Compound & Case & Theory & Remark & Site-projected s spin magnetisation (PAW sphere) [electrons] & p contribution to the atom's net spin in its projector augmented-wave (PAW) sphere [electrons] & Atomic d spin population ρ_d within the PAW radius [electrons] \\
\hline
amorphous In-Ga-Zn oxide (In:Ga:Zn = 1:3:6) & Ga atom (neighbours O at 1.83, 1.87 and 1.88 Å; nearest metal Ga at 2.90 Å; 4.12 Å from the defect) with the most spin in its sphere at an O vacancy holding one H (charge 0; as H on metal; the missing O was bonded to 1 Ga and 3 Zn; nearest metals Ga at 1.8 Å, Zn at 1.9 Å, Zn at 2.2 Å, Zn at 2.7 Å and Zn at 3.3 Å) & HSE06 on r²SCAN geometries & a learned potential made the glass; this form is never the stable one in HSE06 & 0.133 & 0.127 & 0.010 \\